Simulation summary

Crystal	Space group	System	Functional	Remark	ΔE_f [eV]
Sn2SSe3	Pmn21	neutral S vacancy, 24-atom cell, from the pure elements	vdW-DF2	-	0.78
monoclinic SnPb₄Se₄Te	Cm	neutral lead vacancy (VPb) (site 2 of 4), 30-atom cell, μ_i = μ_i(pure element)	DFT (PBEsol)	-	1.83
trigonal IrTiSi	P31m	neutral silicon vacancy (VSi) (next to 6 Ir and 3 Ti), 27-atom cell, μ_i = μ_i(pure element)	r2SCAN meta-GGA	-	2.43
tetragonal Mg₂NaKP₂	P4mm	neutral native magnesium interstitial (Mgᵢ), 24-atom cell, μ_i = μ_i(pure element)	MACE-MPA-0+D3(BJ) (machine-learned potential)	-	1.78
trigonal Al₈CuAgW₂	P312	neutral tungsten vacancy (VW) (next to 3 Ag and 9 Al), 36-atom cell, μ_i = μ_i(pure element)	r²SCAN+SOC	doubtful: it includes the strain energy of another functional's geometry	0.27
trigonal Zn₂HgSTe₂	P3m1	neutral mercury vacancy (VHg), 24-atom cell, μ_i = μ_i(pure element)	DFT-LDA	doubtful	0.44
rhombohedral Zn₆Hg₂S₅Se₃	R3m	neutral selenium antisite on the sulfur site (SeS) (site 1 of 5), 48-atom cell, μ_i = μ_i(pure element)	r²SCAN+rVV10	-	0.12
Sr2ZrTiO6	I4/m	neutral Sr vacancy, 30-atom cell, from the pure elements	DFT (PBEsol)	-	8.91
tetragonal Ta₃ZrC₄	I4/mmm	neutral carbon vacancy (VC) (next to 5 Ta and 1 Zr), 40-atom cell, μ_i = μ_i(pure element)	PET-MAD-S 1.6 (machine-learned potential)	-	0.87
VPd9Zn2	P4/mmm	neutral Zn vacancy, 48-atom cell, from the pure elements	r2SCAN meta-GGA	-	2.58
tetragonal Pd₂Pt₂Ca₂P₃	I-4m2	neutral palladium antisite on the phosphorus site (PdP) (4-fold site), 36-atom cell, μ_i = μ_i(pure element)	DFT (PBEsol)	doubtful: it relaxed to a cell whose proportions differ from the given one's by over 8%	3.44
rhombohedral Sc₂YN	R-3m	neutral scandium vacancy (VSc), 36-atom cell, μ_i = μ_i(pure element)	PET-OMAD-S (machine-learned potential)	-	2.97
MnRh5Cu2	I4/mmm	neutral Rh-on-Mn antisite, 32-atom cell, from the pure elements	r²SCAN+rVV10	-	0.78
tetragonal SnIn₄Ag₃Sr₂	P-4m2	neutral strontium antisite on the indium site (SrIn) (site 1 of 3), 30-atom cell, μ_i = μ_i(pure element)	PET-MAD-S 1.6 (machine-learned potential)	-	0.52
Pb6S2Se3Te	P-3m1	neutral S interstitial, 36-atom cell, from the pure elements	DFT (PBEsol)	-	1.27
monoclinic Zn₄Hg₂STe₅	Cm	neutral mercury vacancy (VHg) (next to 1 S and 3 Te), 36-atom cell, μ_i = μ_i(pure element)	SG4	doubtful: it includes the strain energy of another functional's geometry	1.74
trigonal ScK₂CsP₂O₈	P-3m1	neutral interstitial hydrogen atom (Hᵢ), 28-atom cell, μ_i = μ_i(pure element)	DFT-LDA	doubtful: it includes the strain energy of another functional's geometry	2.29
MgZn5SSe5	Cm	neutral Se vacancy (site 1 of 5), 36-atom cell, from the pure elements	r2SCAN meta-GGA	-	4.00
cubic Ti₃TaSr₄O₁₂	Im-3m	neutral strontium vacancy (VSr), 40-atom cell, μ_i = μ_i(pure element)	BLYP	doubtful: it includes the strain energy of another functional's geometry	3.11
hexagonal AlGa₂Sb₃	P6₃mc	neutral gallium vacancy (VGa) (site 2 of 2), 36-atom cell, μ_i = μ_i(pure element)	r²SCAN+D3(BJ)-ATM	doubtful	2.52
tetragonal Zn₂AgHf₂	P4/mbm	neutral hafnium vacancy (VHf), 30-atom cell, μ_i = μ_i(pure element)	DFT (PBEsol)	-	2.91
tetragonal Rh₅Mn	P4/mmm	neutral manganese vacancy (VMn), Mn-rich limit, 48-atom supercell	SevenNet-0 (machine-learned potential)	doubtful: it relaxed to a cell whose proportions differ from the given one's by over 8%	1.24
trigonal Pt₃TiSe₈	P-3m1	neutral selenium vacancy (VSe) (site 3 of 4), 36-atom cell, μ_i = μ_i(pure element)	r²SCAN+D3(BJ)	-	2.36
monoclinic Zn₂CdBeS₄	Cm	neutral beryllium vacancy (VBe) (site 2 of 2), 32-atom cell, μ_i = μ_i(pure element)	DFT (PBEsol)	-	3.94
Ge15C	P1	neutral F interstitial, 32-atom cell, C-rich	HSE06 hybrid DFT	doubtful: it includes the strain energy of another functional's geometry	-1.22
Ca2VN3	Cmc21	neutral V interstitial, 36-atom cell, from the pure elements	DFT-LDA	doubtful: it includes the strain energy of another functional's geometry	2.51
hexagonal Co₃ZrSi₂	P6/mmm	neutral cobalt antisite on the zirconium site (CoZr), 36-atom cell, μ_i = μ_i(pure element)	SOGGA11	doubtful: it includes the strain energy of another functional's geometry	2.74
rhombohedral GaAgMgBa	R3m	neutral interstitial xenon atom (Xeᵢ), 32-atom cell, μ_i = μ_i(pure element)	BEEF-vdW	doubtful: it includes the strain energy of another functional's geometry	3.22
orthorhombic ScY₂N₃	Cmc2₁	neutral interstitial hydrogen atom (Hᵢ), 36-atom cell, μ_i = μ_i(pure element)	MACE-MPA-0 (machine-learned potential)	doubtful	0.19
tetragonal Pt₃RuLa₂P₄	P-4m2	neutral native phosphorus interstitial (Pᵢ), 30-atom cell, μ_i = μ_i(pure element)	HSE06 hybrid DFT	doubtful: it includes the strain energy of another functional's geometry	1.47
hexagonal Pt₂Ca	P6₃/mmc	neutral interstitial boron atom (Bᵢ), Pt-rich limit, 36-atom supercell	DFT-LDA	doubtful: it includes the strain energy of another functional's geometry	0.34
rhombohedral In₇P₆Sb	R3m	neutral native antimony interstitial (Sbᵢ), 42-atom cell, μ_i = μ_i(pure element)	PET-OMat-S (machine-learned potential)	-	2.04